DFT results

compound & case & theory & remark & result \\
\hline
gaseous PtCpCl3 & - & ωB97X-D3(BJ) & - & dipole moment 9.60 D \\
gaseous TaF3I2 & - & ωB97X-D3(BJ) & - & dipole moment 1.14 D \\
gaseous Ni(C12H15N2Si)2 (C12H15N2Si has SMILES C[Si](C)(C)[N-]c1cccc2cccnc12) & derived from the crystal (space group C2/c, 4 formula units per primitive cell) & rev-vdW-DF2 & - & dipole moment 3.04 D; average length of the Ni–N bonds 1.946 Å \\
gaseous WO(CH3)3Cl & - & ωB97X-D3(BJ) & - & dipole moment 1.62 D \\
gaseous Rh(NH2)3 & - & ωB97X-D3(BJ) & - & dipole moment 0.00 D \\
gaseous PtH(CH3)2Br & - & ωB97X-D3(BJ) & - & dipole moment 4.29 D \\
gaseous TeH(OtBu) & name: (tert-butoxo)hydridotellurium & ωB97M-V without VV10//ωB97X-D3(BJ) & - & dipole moment 1.37 D \\
gaseous La2(OtBu)2(C5H5)4 & from the crystal structure (P21/c, Z = 2, primitive cell), Er-analogue packing assumed (hypothetical) & rev-vdW-DF2 & - & dipole moment 0.00 D; average length of the La–O bonds 2.413 Å; average length of the La–C bonds 2.847 Å; ⟨d(La–La)⟩ for bridged pairs 3.799 Å \\
gaseous CH3N(CH3)Si(CH3)2SiHClCH3 & - & ωB97X-D3(BJ) & - & dipole moment 2.18 D \\
gaseous SiHCl2SiBr3 & - & ωB97X-D3(BJ) & - & dipole moment 0.79 D \\
gaseous RhH(PH2)Cl3 & - & ωB97X-D3(BJ) & a ground state's spin is unsure; a species has a lower, rearranged form & dipole moment 4.19 D \\
gaseous Zr(CH3)4 & - & ωB97X-D3(BJ) & - & dipole moment 0.01 D \\
gaseous Lu(C8H17N2)3 (C8H17N2 has SMILES CC[N-]C(C)=NC(C)(C)C) & from the crystal structure (P21/c, Z = 4, primitive cell), Gd-analogue packing assumed (hypothetical) & rev-vdW-DF2 & - & dipole moment 0.44 D; average length of the Lu–N bonds 2.302 Å \\
gaseous Cr(C5H5)(allyl)(CO)2 & from the crystal structure (P21/c, Z = 8, primitive cell), disordered in reality, modelled as ordered & rev-vdW-DF2 & - & dipole moment 4.33 D; smallest harmonic vibrational wavenumber ν̃_min 38 cm⁻¹; average length of the Cr–C bonds 2.119 Å \\
gaseous Rh(cyclo[CH2CHCHCHCHCH])(EtCp) & - & ωB97X-D3(BJ) & - & dipole moment 0.47 D \\
gaseous Mo(hfac)3 & derived from the crystal (space group P$\bar{3}$, 6 formula units per primitive cell) & rev-vdW-DF2 & - & dipole moment 0.10 D; average length of the Mo–O bonds 2.030 Å \\
gaseous Nb(CH3O)2Cl3 & - & ωB97X-D3(BJ) & - & dipole moment 1.23 D \\
gaseous LaCl2(NHtBu) & name: (tert-butylamido)dichlorolanthanum & ωB97M-V without VV10//ωB97X-D3(BJ) & - & dipole moment 4.44 D \\
gaseous Gd(C5H4SiMe3)3 (C5H4SiMe3 has SMILES C[Si](C)(C)c1cc[cH-]c1) & from the crystal with space group Pbca, 8 formula units per primitive cell & rev-vdW-DF2 & - & dipole moment 0.51 D; average length of the Gd–C bonds 2.712 Å \\
gaseous In(CH3)2(OOH) & - & ωB97X-D3(BJ) & - & dipole moment 1.91 D \\
gaseous Fe(C17H23)2 (C17H23 has SMILES Cc1ccc(C)[c-]2c(C(C)C)cc(C(C)C)c12) & derived from the crystal (space group P$\bar{1}$, 4 formula units per primitive cell) & rev-vdW-DF2 & - & dipole moment 0.70 D; average length of the Fe–C bonds 2.075 Å \\
gaseous TaHCp2(OH)2 & - & ωB97X-D3(BJ) & - & dipole moment 3.42 D \\
gaseous SiH(N(CH3)2)2(OCH3) & - & ωB97X-D3(BJ) & - & dipole moment 1.84 D \\
gaseous RhH(CH2CHCH2)F(CO) & - & ωB97X-D3(BJ) & - & dipole moment 5.01 D \\
gaseous Lu(C13H28N3)(C5H5)2 (C13H28N3 has SMILES CC(C)N=C([N-]C(C)C)N(C(C)C)C(C)C) & from the crystal structure (P21/c, Z = 4, primitive cell), Y-analogue packing assumed (hypothetical) & rev-vdW-DF2 & - & dipole moment 3.07 D; average length of the Lu–N bonds 2.273 Å; average length of the Lu–C bonds 2.600 Å \\
gaseous triplet CuH(hfac)I & hfac: hexafluoroacetylacetonate & ωB97X-D3(BJ) & a species has a lower, rearranged form; a species is a high-lying triplet, not what would really form & dipole moment 2.13 D \\
gaseous ReCl4I & - & ωB97X-D3(BJ) & - & dipole moment 1.36 D \\
gaseous Ta(C5H15N2Si)2Cl3 (C5H15N2Si has SMILES CN(C)[N-][Si](C)(C)C) & derived from the crystal (space group P21/c, 8 formula units per primitive cell) & rev-vdW-DF2 & - & dipole moment 4.83 D; average length of the Ta–Cl bonds 2.425 Å; average length of the Ta–N bonds 2.109 Å \\
gaseous Ir(CH2CHCH2)(SiH2Cl)Cl(CO)2 & - & ωB97X-D3(BJ) & - & dipole moment 3.03 D \\
gaseous Mo(CH3)2Cl3 & - & ωB97X-D3(BJ) & - & dipole moment 0.54 D \\
gaseous Mg(iPr)2 & name: diisopropylmagnesium & ωB97M-V without VV10//ωB97X-D3(BJ) & - & dipole moment 0.46 D \\
gaseous Lu(bipy)(C6H9O2)3 (C6H9O2 has SMILES CCC(=O)C=C(C)[O-]) & from the crystal structure (P21/c, Z = 4, primitive cell), Er-analogue packing assumed (hypothetical) & rev-vdW-DF2 & - & dipole moment 5.92 D; average length of the Lu–O bonds 2.254 Å; average length of the Lu–N bonds 2.519 Å \\